Computed values

Ti4Co3Cu in Pmmm, #47, +4.5% [100]/[010] shear strain; LDA; N(E) within ~0.2 eV of E_F 1.207 states/eV per atom; largest on-site spin moment 0.000 Bohr magnetons
Y3C in R-3c, #167; HSE06; N(E) within ~0.2 eV of E_F 1.177 states/eV per atom
ScGe in Cmcm, #63, +4.5% [001]/[100] shear strain; BLYP; N(E) within ~0.2 eV of E_F 0.569 states/eV per atom; mean magnitude of the group velocity on the Fermi surface 3.981 10⁵ m/s; elastic strain energy 10.13 meV per atom; shear stress 3.577 GPa
HfGa2Al in I4/mmm, #139; r²SCAN+SOC; N(E) within ~0.2 eV of E_F 0.265 states/eV per atom; mean magnitude of the group velocity on the Fermi surface 7.633 10⁵ m/s